| Formula | Space group | Case | Method | Remark | Result |
|---|---|---|---|---|---|
| zinc blende ZnSe | F-43m | complex formed by a N atom occupying a Se lattice site and a missing Se atom (NSe–VSe), charge +1, Cs symmetry, local vibrational mode: the 3rd highest of 4, mainly a stretch of Zn-N | r²SCAN | the structure may be metastable in r2SCAN | vibrational frequency in the harmonic approximation 504 cm-1; harmonic frequency calculated in the 64-atom host supercell with one k-point 506 cm-1; harmonic frequency ω with nitrogen-15 substituted for the defect's nitrogen-14 atom 489 cm-1 |
| CH3OH* → CH3O* + H* on Mo(110) precovered with 8.9 Cl/nm² | - | periodic surface cell of 1.12 square nanometres | harmonic transition-state theory on r²SCAN+rVV10//rev-vdW-DF2 | the same calculation in rev-vdW-DF2 missed its lab check on clean surfaces' barriers | log10 k_f(200 °C) in s⁻¹ 4.6; log10 k_f(300 °C) in s⁻¹ 5.5; log10 k_f(400 °C) in s⁻¹ 6.2; common logarithm of the reaction probability per surface collision from the gas phase at 300 °C, layer blocking not included -7.1 |
| CH3CHCH2 adsorbate on Ir(100) | - | - | optB88-vdW//rev-vdW-DF2 | the same calculation in rev-vdW-DF2 missed its lab check on binding energies | free energy of adsorption with harmonic vibrational contributions at 200 °C and 10 Pa -0.34 eV; free energy of adsorption with harmonic vibrational contributions at 300 °C and 10 Pa -0.07 eV; free energy of adsorption with harmonic vibrational contributions at 400 °C and 10 Pa 0.19 eV |
| monoclinic HfO2 | P21/c | Pd on Hf's site, charge +2, spin 1, about C1 symmetry, nucleus: O with 1 Pd at 2.00 Å and 2 Hf at 2.29 to 2.39 Å, with the most spin | HSE06 | - | ¹⁷O isotropic hyperfine coupling constant -31.5 MHz; anisotropic ¹⁷O hyperfine coupling constant b (A∥ = a + 2b) -61.5 MHz; C_Q(¹⁷O) -11.7 MHz; asymmetry parameter η 0.77; integrated spin magnetization in the atom's Voronoi volume 0.866 electrons; spin-up minus spin-down s occupation in the atom's PAW sphere 0.014 electrons |